Simulation summary

monoclinic Ag2ZnCdInGa (space group Pm, no. 6), 2:2 superlattice; DFT-r2SCAN (remark: doubtful: the cells may differ in a second way, such as a distortion that only some of them made, so their differences needn't come from the stated change); density 8.500 g/cm³; mean distance to the nearest neighbour 2.784 Å; mean distance from Zn to its 12 nearest neighbours 2.933 Å; mean distance from Cd to its 12 nearest neighbours 3.083 Å